- AgSr2 (C2/m): BEEF-vdW density of states within about 0.4 eV of the Fermi energy 0.861 states/eV per atom
- SnInAg6 (P-6m2), point defect Bi(Sn), 1 in 6: r2SCAN+SOC (remark: doubtful: it includes the strain energy of another functional's geometry) substitutional energy 0.44 eV
- TaSc8 (I4/mmm): DFT (r2SCAN) calculated bandgap energy 0.00 eV
- Tl2CSe3 (C2/c): PET-OMat-S (machine-learned potential) (remark: doubtful: it relaxed to a cell whose proportions differ from the given one's by over 8%) heat of formation 0.05 eV atom⁻¹
- NiMg2O3 (P-3m1), point defect V(Mg)^{0}, 54-atom cell: DFT (PBEsol) total spin magnetic moment of the cell 16 μ_B, maximum local spin moment 1.544 μ_B
- NiMoNb2 (P4/mmm), vanadium at the niobium position, 1 in 16: SevenNet-l3i5 (machine-learned potential) (remark: doubtful: the result may have an error that comes from the set-up or the analysis) substitutional energy -0.22 eV
- Pt4Rh4Mo (I4/mmm): DFT (r2SCAN) heat of formation -0.20 eV atom⁻¹
- VKCl6 (F-43m), (110) surface, 17.0 Å film: hybrid DFT (HSE06) E_vac − E_CBM 6.17 eV